Calculated properties

[GLLB-SC] SnSiO4 in No. 82 (remark: doubtful): hole conductivity effective mass (directional harmonic mean) = 4.491 m_e
[LDA] calcite-type FeBO3: maximum site-projected spin moment = 3.767 μ_B [measured: ordered moment = 4.7 μB (for Fe, 77 K)]
[PET-OMAD-S+D3(BJ) (machine-learned potential)] α-PbO2 in No. 60: lowest q = 0 optical phonon frequency ν_opt (minus sign if imaginary) = 71.77 cm-1
[SCAN] SnPbGeSi in No. 25: N(E) within ~0.4 eV of E_F = 0.080 states/eV per atom